Crystal; Case; Method; Remark; IR band intensity per simulation cell (electric field along the surface normal) [km/mol]
SiO2 (amorphous, surface OH: 4.1 nm⁻²); "band of the O-H stretch of weakly hydrogen-bonded OH bonded to Si (the higher in wavenumber of 2 such; one mode per cell) at the reacting site before the step O-H* + O-MoCl4* → (O)2MoCl3* + HCl (earlier: MoCl5 binds at O-H and loses Cl as HCl), cell area 1.5 nm²"; r2SCAN+rVV10; "not checked against measurements; one small patch, and a learned potential made the glass"; 83
clean Si(001)-2×1; band of the bend of SiH bonded to three Si (2 modes per cell) at the reacting site after the step SiH3CH3(g) → SiH2CH3* + H* (at neighbouring atoms of two dimers in one row (bare Si and bare Ge)), 2.4 nm² cell; r2SCAN+rVV10; "not checked against measurements; this method's intensities are noisy on Si and Ge, and weak ones by twofold or more; the product may have lower forms"; 0.1